DFT (PBEsol) gives Sn2HfGeN4 in Cm, monoclinic (+1% uniaxial strain along [010]) a static permittivity of 22.7.
r2SCAN+D3(BJ) predicts that AcOH in R-3m, rhombohedral has a static permittivity of 13.0.
DFT (PBEsol) predicts that Mg4SnSiO8 in P3m1 has a static permittivity of 11.0.
DFT-LDA predicts that TiSiO4 (titanium orthosilicate) in Cmmm, orthorhombic (remark: doubtful) has a static permittivity of 64.3. When Ti0.5Si0.5O2 (alloy) is measured, the static permittivity is 23 (sol-gel film calcined at 600 C, 0.5 kHz to 13 MHz, approximate).
DFT (PBEsol) predicts that AlPOSe3 in P1, triclinic has a static permittivity of 8.3.
DFT (PBEsol) gives Li2SiN2 in I4/mmm a static permittivity of 6.6.
r2SCAN+D3(BJ)-ATM gives MgHgS2 in Pmc21 a static permittivity of 11.1.
r2SCAN+D3(BJ)-ATM gives moganite (silicon dioxide) in C2/c, monoclinic (+0.5% biaxial strain in the (010) plane) a static permittivity of 4.5. Measurements on unstrained SiO2 (phase not stated) find a static permittivity of 3.9.